formula & case & functional & ionization energy [eV] \\
\hline
MoTe$_{2}$ (molybdenum(IV) telluride) & nanosheet, 180°-twisted bilayer, Te-on-Mo stacking & HSE06 & 5.17 \\